{"formula": "TaCo", "sg": "No. 221", "xc": "PBEsol", "remark": "not the ground state", "ρ [g/cm3]": 14.12, "average nearest-neighbor distance [Å]": 2.636, "a [Å]": 3.044, "mean bond length between the Co site and its 8 nearest neighbours [Å]": 2.636}